Simulation summary

crystal, space group, system, expt., functional, result
CoCl2, -, sheet, -, DFT (PBE), lowest optical phonon at the zone centre (negative if imaginary) 150.4 cm⁻¹
SiO2, C2, -, SiO2 (phase not stated): band gap 9.0 eV (300 K), DFT (PBEsol), calculated band gap 5.76 eV